DFT results

According to rev-vdW-DF2, dissociation of adsorbed O₂ into 2 adsorbed O on Rh(111) precovered with 1.3 hexafluoroacetylacetonate per nm² (1.57 nm² cell, hfac: hexafluoroacetylacetonate) (remark: this method missed its lab check on clean surfaces' barriers; the clean surface's cell may differ in width) has an energy of the transition state less that on the clean surface, both relative to the gas of 0.04 eV.